First-principles data

## trigonal VTiSiC₃ (P3m1, #156)
PET-OMat-S (machine-learned potential) results
volume: 11.8 Å³ per atom